formula; space group; system; method; remark; result
Ba₂EuReO₆; No. 225; (110) slab, 11.9 Å thick film; SevenNet-0 (machine-learned potential); not the ground state; surface energy 0.66 J/m2
Rh₂B; No. 62; (010) slab, 5.7 Å thick film; WC; -; work function 5.03 eV
Hf₂NbC₃; No. 164; titanium at the hafnium position, site fraction 1/8; HSE06; doubtful: it includes the strain energy of another functional's geometry; substitution energy 0.44 eV
HfV2WO10; P4; neutral O vacancy (next to 1 V), 28-atom cell; r²SCAN; -; "net spin moment of the cell 2 μB; largest spin moment on one atom 0.678 μB"
Ca₂BeN₂; No. 139; -; HSE06; -; computed band gap 2.00 eV
Ti5Al2C3; R-3m; -; HISS; -; density of states within about 0.4 eV of the Fermi level 0.240 states/eV per atom
VNb₄O₁₂; No. 1; neutral oxygen vacancy (site 12 of 12), cell size N_atoms = 34; HISS; doubtful; computed widest gap near the Fermi level 2.299 eV
L10 VIr; -; (101) slab, 17.4 Å thick film; HSE06; -; work function 4.59 eV
IrIBr₂; No. 5; -; HSE06; doubtful: it includes the strain energy of another functional's geometry; energy of mixing from IrI3 and IrBr3 in the C2/m structure 7.799 meV/atom
La3Pt2In3; P-62m; -; GGA-PBEsol; -; density of states within about 0.4 eV of the Fermi level 0.648 states/eV per atom
Hf₃TiN₄; No. 12; carbon at the nitrogen position (site 1 of 5), site fraction 1/24; HSEsol; -; density of states within about 0.4 eV of the Fermi level 0.289 states/eV per atom
Ag₂In₃Bi; No. 42; neutral bismuth vacancy, cell size N_atoms = 36; r²SCAN+rVV10; -; density of states within about 0.4 eV of the Fermi level 0.379 states/eV per atom
Sr₂Rh₄Sn₃Bi; No. 115; neutral tin-on-rhodium antisite defect (site 2 of 3), cell size N_atoms = 30; LDA; -; density of states within about 0.4 eV of the Fermi level 0.590 states/eV per atom
Cd2Al3InO8; R-3m; -; HSE06; -; bulk modulus 177 GPa
ScZr₄Co₅; No. 123; (110) slab, 8.9 Å thick film; HSE06; doubtful: it includes the strain energy of another functional's geometry; surface energy 2.11 J/m2
Co₂PtNi; No. 139; -; GGA-PBEsol; -; lowest optical phonon at the zone centre (negative if imaginary) 161.7 cm⁻¹